Computed values

When Ca3TaO4 (Pm-3m) is calculated with HSEsol, the computed electronic band gap is 0.0 eV.

We ran DFT (r2SCAN) on hexagonal Cd1 S2 Sn1 (#187) (lattice parameters set to SnHgS₂ values) and found that its computed electronic band gap is 0.5 eV.

We ran GLLB-SC on Cd3HgS3Se (Pm) (+3% uniaxial strain along [001]) and found that its computed electronic band gap is 1.2 eV.

When CoNiSn2 (Pmm2) is calculated with DFT (LDA), the computed electronic band gap is 0.0 eV.

When hexagonal Br2 I1 K3 (#187) is calculated with DFT (PBEsol), the computed electronic band gap is 3.5 eV.

When tetragonal Fe1 Li2 Ni1 O4 (#119) (biaxial ε∥ = -1.6%, (110) plane) is calculated with DFT (PBEsol), the computed electronic band gap is 0.0 eV.

We ran B3PW91 on In2PAs (P-4m2) (-2% biaxial strain in the (100) plane) and found that its computed electronic band gap is 1.3 eV.

When rhombohedral Ga1 Sb1 Te3 (#160) (lattice parameters set to InSbTe₃ values) is calculated with r²SCAN+rVV10, the computed electronic band gap is 0.0 eV.

We ran RPBE on trigonal In1 N3 Sc1 Y1 (#156) and found that its computed electronic band gap is 1.2 eV.

We ran PBE0@PBE on tetragonal Au2 Mg1 S4 Si1 (#121) (external pressure of 4 GPa) and found that its computed electronic band gap is 2.3 eV.

When monoclinic Al2 In1 O6 Sc1 (#14) (ε_biax = +1% in the (001) plane, all other strains zero) is calculated with hybrid DFT (HSE06), the computed electronic band gap is 3.3 eV.

We ran r²SCAN+D4 on orthorhombic ordered Ga₀.₂₅Al₀.₇₅P₀.₂₅Sb₀.₂₅As₀.₅ (#38) and found that its computed electronic band gap is 1.0 eV.

We ran DFT (r2SCAN) on trigonal B3 P1 Sb2 (#156) (ε_biax = +2% in the (0001) plane, all other strains zero) and found that its computed electronic band gap is 0.7 eV.

When a sheet of SnGeSb4Se8 is calculated with HSE03, the computed electronic band gap is 0.6 eV.

We ran hybrid DFT (HSE06) on monoclinic Hf1 S1 Se1 (#12) (external pressure of 1.5 GPa) (remark: doubtful: the step to a band edge, which was taken from another method's bands, may not hold here) and found that its computed electronic band gap is 0.8 eV.

We ran r²SCAN+rVV10 on double perovskite Cs2AgInF6 (Fm-3m) and found that its computed electronic band gap is 2.6 eV.